Calculations on a boron dopant on a silicon site (BSi) in 3C-silicon carbide in F-43m (overall spin moment 1 μB when the defect charge is 0, 0 μB when it is -1) with HISS (remark: the carrier changes its orbital on the way; such barriers missed their lab check, and real ones can be far lower) yield a classical e⁻ capture barrier (CCD curve crossing, q_initial = 0) of 0.14 eV.
Calculations on Al on Si's site next to Sn on Si's site in alpha-quartz SiO2 in P3221 (net spin 1 μB at charge 0 and 0 μB at charge -1) with DD-r2SCAN (remark: the pair isn't bound at some charges; from an extrapolated curve; such barriers missed their lab check, and real ones can be far lower) yield a classical hole-capture energy barrier from the crossing of the configuration-coordinate curves, initial charge -1 of 0.78 eV.
Calculations on an interstitial carbon atom (C_{i}) in Si (silicon) (overall spin moment 1 μB when the defect charge is +1, 0 μB when it is 0) with r2SCAN (remark: from an extrapolated curve; such barriers missed their lab check, and real ones can be far lower) yield a classical hole-capture energy barrier from the crossing of the configuration-coordinate curves, initial charge 0 of 0.01 eV.
With HSE06, we obtain for Sn on Hf's site next to interstitial Li in monoclinic HfO2 in P21/c (net spin 1 μB at charge 0 and 0 μB at charge -1, in a metastable form at charge 0) (remark: one charge is never the lowest (negative U); the host also self-traps holes; such barriers missed their lab check, and real ones can be far lower) a classical hole-capture energy barrier from the crossing of the configuration-coordinate curves, initial charge -1 of 2.10 eV and a nonradiative hole capture barrier in the Marcus approximation, charge state -1 before capture of 1.79 eV.
With HSE06, we obtain for an interstitial tantalum atom (Ta_{i}) in α-alumina (total spin moment of 0 μB in the +3 charge state and 1 μB in the +2 charge state, with a metastable structure in the +2 charge state) (remark: one charge is never the lowest (negative U); it has rearranged away from the named sites; from an extrapolated curve; such barriers missed their lab check, and real ones can be far lower) a classical e⁻ capture barrier (CCD curve crossing, q_initial = +3) of 0.58 eV.
With DD-r2SCAN, we obtain for a selenium dopant on an oxygen site (SeO) in beta-gallium oxide (4-fold Ga-coordinated O site, mean distance 2.01 Å, total magnetic moment 0 μB for q = +6 and 1 μB for q = +5) (remark: it has rearranged away from the named sites; one charge is never the lowest (negative U); an unsure charge correction; from an extrapolated curve; such barriers missed their lab check, and real ones can be far lower) a classical e⁻ capture barrier (CCD curve crossing, q_initial = +6) of 0.38 eV and a Marcus barrier height for electron trapping at the defect with charge +6 of 0.17 eV.
Calculations on a cobalt dopant on a titanium site (CoTi) in anatase titanium dioxide in I4_1/amd (total spin moment of 3 μB in the 0 charge state and 4 μB in the -1 charge state, with a metastable structure in the 0 charge state) with DD-r2SCAN (remark: the same atoms are lower as another defect; a lower electronic state was found; such barriers missed their lab check, and real ones can be far lower) yield a classical e⁻ capture barrier (CCD curve crossing, q_initial = 0) of 0.89 eV and a Marcus barrier height for electron trapping at the defect with charge 0 of 0.89 eV.
Calculations on Sc on Hf's site in HfZrO4 in Pc (net spin 1 μB at charge 0 and 0 μB at charge -1) with r2SCAN (remark: the same atoms are lower as another defect; such barriers missed their lab check, and real ones can be far lower) yield a classical e⁻ capture barrier (CCD curve crossing, q_initial = 0) of 2.39 eV.